First-principles data

gaseous MgCp(NEtMe) by PBE0-D3(BJ) => total dipole moment 0.94 D, orbital energy of the HOMO -5.12 eV, theoretical ΔE_HOMO-LUMO 4.74 eV, zero point energy 506.0 kJ mol⁻¹, standard absolute molar entropy, 298 K 450 J/(mol K), harmonic wavenumber of the strongest infrared band 803 cm⁻¹